clean Cu(111), reaction N2H4 → NH2* + NH2* (dissociative adsorption), 0.88 nm² supercell / r²SCAN+rVV10 / transition-state interatomic distance of the N–N bond broken in the reaction: 1.98 Å / lower bound on the imaginary vibrational wavenumber of the transition state: 558 cm⁻¹